DFT results

* tetragonal CoW4Nb5 [P4/mmm]: PBEsol average volume per atom 16.0 A^3/atom